| crystal | case | functional | remark | result |
|---|---|---|---|---|
| atomic Al adsorbed on Al-terminated θ-CuAl2(001) precovered with 8.2 N per nm² | 1.46 nm² cell | rev-vdW-DF2 | this method missed its lab check on clean surfaces; the surface itself rearranges; the layer rearranges into a higher form than its reference, and a lower one may exist; an adsorbed atom has sunk below the surface; the search may have missed a lower arrangement of the layer; may include a further rebuilding of the surface | formation energy (against Al(s)) -0.22 eV; change in adsorption energy from the clean surface (positive if weaker) -0.28 eV |
| SiBr3 adspecies on the Si termination of NbSi2(10-12) | - | RPBE//rev-vdW-DF2 | the same calculation in rev-vdW-DF2 missed its lab check; some starts fell apart, so it may be short-lived | formation energy (against HBr(g), SiH4(g) and H2(g)) -2.20 eV |